CsCdP (space group P63/mmc) by PET-OMat-S (machine-learned potential) (remark: without LO-TO splitting) => highest optical phonon frequency at Γ 246 cm-1